Computed values

hexagonal Zr<sub>4</sub>ZnGeC<sub>2</sub> [P-6m2] by r2SCAN => reflectance at 450 nm 42 %, reflectance at 550 nm 48 %, reflectance at 633 nm 51 %, reflectance at 650 nm 50 %
hexagonal BaRh<sub>3</sub>Ga<sub>2</sub> [P6/mmm] by r2SCAN => reflectance at 450 nm 50 %, reflectance at 550 nm 55 %, reflectance at 633 nm 52 %, reflectance at 650 nm 54 %
tetragonal Mn<sub>3</sub>NiAl<sub>4</sub> [P4/mmm] by r2SCAN => reflectance at 450 nm 46 %, reflectance at 550 nm 49 %, reflectance at 633 nm 53 %, reflectance at 650 nm 54 %
rhombohedral Ba<sub>2</sub>RhIr [R3m] by r²SCAN+rVV10 => reflectance at 450 nm 45 %, reflectance at 550 nm 42 %, reflectance at 633 nm 37 %, reflectance at 650 nm 38 %